Computed values

Formula, Space group, Method, Result
LiCuZn4In2Te8, P-42m, r2SCAN+rVV10, shear modulus 20 GPa; Young's modulus E 53 GPa
GaBe₂Ge₂N₅, Cmc2₁, HSEsol, net magnetization 0.00 μB/atom